formula & symmetry & system & theory & result \\
\hline
Au & Fm-3m & (110) surface, 17.3 Å film & PBE & DOS near E$_F$ (about ±0.2 eV) 0.283 states/eV per atom \\
aluminum (001) & - & film 22.1 angstroms in thickness & r²SCAN+D3(BJ) & DOS near E$_F$ (about ±0.2 eV) 0.347 states/eV per atom \\
Mo$_3$WSi$_8$ (010) & Immm & film 3.9 angstroms in thickness & WC & DOS near E$_F$ (about ±0.2 eV) 1.123 states/eV per atom \\
TiIrO$_4$ & Cmmm & - & rev-vdW-DF2 & DOS near E$_F$ (about ±0.2 eV) 0.358 states/eV per atom \\
TiWN & P3m1 & - & PBE & DOS near E$_F$ (about ±0.2 eV) 0.425 states/eV per atom; ⟨v$_F$⟩ 5.227 10⁵ m/s; VRH shear modulus G 133.1 GPa; VRH Young's modulus 340.6 GPa; second-order elastic constant C$_{11}$ 457.4 GPa; second-order elastic constant C$_{12}$ 121.5 GPa \\
Si$_3$C$_2$Ge (100) & Imm2 & film 4.8 angstroms in thickness & PBEsol & DOS near E$_F$ (about ±0.2 eV) 0.500 states/eV per atom \\
Fe$_3$Ni$_2$ (010) & Fmmm & film 3.8 angstroms in thickness & PBEsol & DOS near E$_F$ (about ±0.2 eV) 1.147 states/eV per atom; spin polarization around the Fermi energy -66.00 %; maximum local spin moment 2.762 μB \\
NbSnS$_4$ & P2/m & isolated sheet, 1 ML & LDA & DOS near E$_F$ (about ±0.2 eV) 0.462 states/eV per atom \\